First-principles data

chlorine substituting for oxygen in amorphous gallium zinc oxide with Ga:Zn = 1:2, on O site, pre-defect bond distances 1.89 Å to Ga and 1.96/2.01/2.02 Å to Zn, E$_{C}$ − E$_{F}$ = 0, w.r.t. ½Cl$_{2}$ and ½O$_{2}$ by DD-PBE0 (remark: a learned potential made the glass; not checked against measurements; one site in one model) -> defect formation energy, q = +1 2.22 eV
amorphous In-Ga-Zn oxide (In:Ga:Zn = 3:2:1), O atom (bonded to 1 In, 2 Ga and 1 Zn; to 1 In and 2 Ga without the defect; 2.95 Å from the defect) at an O vacancy holding two H (charge 0; as two H on metals; the missing O was bonded to 2 In and 1 Zn; nearest metals In at 2.0 Å, Zn at 2.3 Å, In at 2.4 Å, Ga at 2.8 Å and Ga at 3.4 Å) by LAK on r2SCAN geometries (remark: such values missed their lab check; a learned potential made the glass) -> ¹⁷O quadrupole coupling constant (C_Q) 2.44 MHz